With r2SCAN, we obtain for an O atom (bonded to 3 In; 3.55 Å from the defect) at interstitial H (charge -1; as H on metal; nearest metals In at 2.0 Å, In at 2.0 Å, In at 2.6 Å, In at 2.8 Å and In at 3.4 Å) in amorphous In2O3 (remark: such values missed their lab check; a learned potential made the glass; usually not the lowest form at this charge) a quadrupole coupling C_Q of ¹⁷O of 4.42 MHz and a field-gradient asymmetry η of 0.10.
With RPBE on rescaled rev-vdW-DF2 geometries, we obtain for boron incorporated at one Si lattice site 1.9 Å beneath the TaSi2(10-12) surface (Si-terminated) (B moves off-site on relaxation) (remark: the same calculation in rev-vdW-DF2 missed its lab check on pure metals) a substitution energy (B taken from gaseous BH3 minus 3/2 H2, Si returned to solid Si) of 0.52 eV and a segregation energy (from the like site 4.2 Å deep, negative if this site is favored) of -0.16 eV.
Calculations on the dissociation step *COOH → *CO + *OH on the (321) facet of Mo with harmonic transition-state theory on r²SCAN+rVV10//rev-vdW-DF2 (remark: the same calculation in rev-vdW-DF2 missed its lab check on barriers) yield a log10 of the forward rate constant in s⁻¹ (200 °C) of 8.2, a log10 of the forward rate constant in s⁻¹ (300 °C) of 9.1, a log10 of the forward rate constant in s⁻¹ (400 °C) of 9.7 and a log10 of the backward rate constant in s⁻¹ (300 °C, per site at unit coverages) of -7.4.
With r²SCAN-D4//ωB97X-D3(BJ), we obtain for the gas-phase dissociation AsMe2(iPr) → AsMe2 + iPr (remark: not checked against measurements) a bond dissociation energy at 0 K of 2.26 eV.
Calculations on V_O defect in amorphous In-Zn oxide, In/Zn = 1/1 (mean across sites) with HSE06 (relaxed in HSE06) (remark: a learned potential made the glass; not checked against measurements) yield a lowest single-hop barrier (charge +2, the vacancy moves) of 0.58 eV.
Calculations on monoclinic P21/c ZrO2 with 18.8% cation-site Er doping and 4.69% of O sites vacant for charge compensation (relaxed lattice parameters and positions (zero stress), one Zr26Er6O61 SQS, no configurational averaging) with r²SCAN+rVV10 (remark: not checked against measurements) yield a mean optical permittivity of 4.64.
Calculations on an inhibitor layer of ethanol (bound by EtOH → C2H5O* + H*, opening a bond of the surface) on SiOCH, modeled as methylated amorphous SiO2 with 2.8 Si-CH3 and 1.4 OH per nm² (lateral cell area 1.45 nm², 0.7 molecules per square nanometre) with r²SCAN+rVV10 (remark: one patch of a glass that a learned potential made; sensitive to the site; the slab may have a lower form; this layer may not form) yield a mean length of the O-Si bonds to the surface of 1.64 Å, a mean Bader charge of a molecule's largest adsorbed fragment of -0.83 e and a change in the cell's dipole moment from the uninhibited surface (positive if its positive end points outward) of 0.31 e Å.
With RPBE//PBE0-D3(BJ), we obtain for the gas-phase reaction Al(N(CH3)2)2(EtCp) → Al(N(CH3)2)(EtCp) + N(CH3)2 (remark: not checked against measurements) a reaction enthalpy at 298 K of 261.8 kJ/mol.